First-principles data

## Mg-Ni-Au compound MgNiAu₆ [P4/mmm, tetragonal], calcium at the magnesium position (CaMg), 1 out of 4
PBEsol results
density of states within about 0.4 eV of the Fermi level: 0.502 states/eV per atom

## Nb10Si6C [P-31m], neutral Nb vacancy (site 3 of 3), 34-atom cell
HSE12 results
density of states within about 0.4 eV of the Fermi level: 0.319 states/eV per atom

## Fe3Ge [Pm-3m], As substituting for Ge, 1 in 8
r2SCAN+rVV10 results
density of states within about 0.4 eV of the Fermi level: 0.448 states/eV per atom
spin polarisation near the Fermi level: -6.91 %
largest spin moment on one atom: 2.752 μB

## palladium silver germanide Pd₆Ag₂Ge [P6̄2m, hexagonal], neutral silver-on-palladium antisite defect (AgPd) (13-fold site), 27 atoms/cell
PBEsol results
density of states within about 0.4 eV of the Fermi level: 0.493 states/eV per atom